First-principles data

According to RPBE//rev-vdW-DF2, the reaction HCOOH* → HCO* + OH* on Ru(0001) precovered with 1.3 (Cp) per nm² (1.59 nm² cell) (remark: not checked against measurements; an adsorbed state may be short-lived) has a ΔE$_{rxn}$ (species adsorbed separately) of -0.22 eV.
At the r²SCAN+rVV10 level, t-ZrO$_2$ (space group P42/nmc) with uncompensated vacancies on 3.12% of the O sublattice (sharing the in-plane lattice of the polar phase's (001) film at -2% biaxial strain, in the orientation where its own energy is lowest, Zr$_{32}$O$_{62}$ computational cell) shows an in-plane film stress, averaged over the two in-plane directions (tensile > 0) of -6.9 GPa.